DFT results

compound, case, functional, remark, relative energy E_rel (bulk P42/mnm rutile = 0) [meV per cation], excess energy of the underlying bulk polymorph over bulk rutile (P42/mnm) [meV per cation]
a free-standing (100) film of 5 cation layers cut from brookite (Pbca) TiO2, "indexed on a 9.2 × 5.4 × 5.1 Å cell, bare", PBEsol on r²SCAN+rVV10 geometries, not checked against measurements; these methods wrongly put other TiO2 phases below rutile, 316.0, -41.9